Formula  System  Theory  Remark  IR intensity per cell with the field normal to the surface [km/mol]
α-cristobalite SiO2(101) with 4.9 single silanols per nm²  band of the bend of OH bonded to Si (mixed with the symmetric Si-O stretch of OH bonded to Si; the 6th highest in wavenumber of 6 such; one mode per cell) at the reacting site before the step Si-O-H* + HfCl4 → Si-O-HfCl3* + HCl (earlier: SiCl4 binds at O-H and loses Cl as HCl, then H2O replaces the grafted group's Cl with OH, releasing HCl (three times)), 1.6 nm² cell  DFT-PBEsol  not checked against measurements  38